First-principles data

SrGe3S4 (#6); r²SCAN; stiffness coefficient c44: 31.8 GPa; stiffness coefficient c55: 20.5 GPa; stiffness coefficient c66: 41.3 GPa; stiffness coefficient c15: 6.2 GPa; stiffness coefficient c25: -2.5 GPa; stiffness coefficient c35: 3.1 GPa
yttrium copper telluride Y6CuTe5 (#12); r²SCAN+rVV10; stiffness coefficient c11: 105 GPa; stiffness coefficient c12: 30.4 GPa; stiffness coefficient c13: 42.2 GPa; stiffness coefficient c22: 105 GPa; stiffness coefficient c23: 41.4 GPa; stiffness coefficient c33: 92.4 GPa
BAsSe4 (#82); r²SCAN+rVV10; stiffness coefficient c11: 56.5 GPa; stiffness coefficient c12: 1.4 GPa; stiffness coefficient c13: 29.9 GPa; stiffness coefficient c33: 51.7 GPa; stiffness coefficient c44: 33.0 GPa; stiffness coefficient c66: 13.7 GPa
Cu2AgZn6 intermetallic (#12); r²SCAN; stiffness coefficient c11: 151 GPa; stiffness coefficient c12: 107 GPa; stiffness coefficient c13: 81.9 GPa; stiffness coefficient c22: 127 GPa; stiffness coefficient c23: 105 GPa; stiffness coefficient c33: 143 GPa